According to r2SCAN+U, monoclinic MnU2O6 in C2/m has a largest atomic moment of 4.37 μB, a magnetisation of 0.72 T and a lead of parallel spins over the best other order of 1.3 meV per magnetic atom. At the r²SCAN level, monoclinic Tl3CuF6 in C2/m shows a largest atomic moment of 1.13 μB, a magnetisation of 0.00 T and a lead of parallel spins over the best other order of -37 meV per magnetic atom.